Calculated properties

Calculations on the initial uptake of MoO2Cl2 after the inhibitor pivalic acid (100 Pa; a layer with a one-molecule gap in each cell wherever it stays) on uncovered Mo(110) vs. NH<sub>2</sub>/NH-terminated amorphous Si<sub>3</sub>N<sub>4</sub> (4.3 and 4.3 per nm² respectively) (precursor at 10 Pa) with transition-state theory on optB88-vdW//r2SCAN+rVV10 (no better than guessing on published processes) (remark: r2SCAN+rVV10 missed its lab check on sticking probabilities; first steps on ideal surfaces, not a film's selectivity; one patch of a glass that a learned potential made; the slab has a lower form; this approach missed its lab check on selectivity) yield a base-10 logarithm of the uptake rate on Mo(110) relative to Si<sub>3</sub>N<sub>4</sub> at 250 °C of 9.0.